GaAg₂Sr (space group R3̄m, #166) / PET-OMAD-S (machine-learned potential) (remark: without LO-TO splitting) / highest-frequency Γ mode without LO–TO splitting 171 cm-1
SnTi₂S₂Se₄ (space group P3m1, #156) / rVV10 (remark: without LO-TO splitting) / highest-frequency Γ mode without LO–TO splitting 324 cm-1
PbMg₂SiSb₄ (space group I4̄, #82) / PET-OMat-S (machine-learned potential) (remark: without LO-TO splitting) / highest-frequency Γ mode without LO–TO splitting 315 cm-1
Zn₃MgTe₄ (space group Pm, #6) / r2SCAN+D3(BJ)-ATM (remark: without LO-TO splitting) / highest-frequency Γ mode without LO–TO splitting 276 cm-1
ScNb2Mg (space group P4/mmm) / BEEF-vdW (remark: without LO-TO splitting) / highest-frequency Γ mode without LO–TO splitting 317 cm-1
HfNb₂TaN₄ (space group Pmm2, #25) / PET-OMAD-S (machine-learned potential) (remark: without LO-TO splitting) / highest-frequency Γ mode without LO–TO splitting 560 cm-1
barium lutetium tantalate (space group Fm3̄m, #225) / DFT (PBEsol) (remark: without LO-TO splitting) / highest-frequency Γ mode without LO–TO splitting 820 cm-1
Bi₅Ti₂Se₁₂ (space group C2/m, #12) / DFT (PBEsol) (remark: without LO-TO splitting) / highest-frequency Γ mode without LO–TO splitting 265 cm-1
Zn₆CdSe₇ (space group R3m, #160) / Stillinger-Weber (force field) (remark: without LO-TO splitting) / highest-frequency Γ mode without LO–TO splitting 333 cm-1
TiIrCoAl (space group F-43m), on the lattice of HfIrCoAl / PET-OMat-S (machine-learned potential) (remark: without LO-TO splitting) / highest-frequency Γ mode without LO–TO splitting 264 cm-1
Y₂S₂BrI (space group Pmm2, #25) / HSE06+D3(BJ) (remark: without LO-TO splitting) / highest-frequency Γ mode without LO–TO splitting 323 cm-1
PtCaH₄ (space group Immm, #71) / DFT (PBEsol) (remark: without LO-TO splitting) / highest-frequency Γ mode without LO–TO splitting 2108 cm-1